Calculated properties

## Ru in P6₃/mmc, hexagonal, substitutional-interstitial Mn-O pair (Mn on the Ru site), supercell with 96 lattice sites
RPBE on rescaled r²SCAN geometries results
remark: not checked against measurements; the functionals find different magnetic states; only an order of magnitude, with no vibrational entropy
log10 of the equilibrium association constant K = [XY]/([X][Y]) in dilute solution at 100 °C (pair and free-solute concentrations per host atom): 12.6
log10 of the equilibrium association constant K = [XY]/([X][Y]) in dilute solution at 400 °C (pair and free-solute concentrations per host atom): 7.0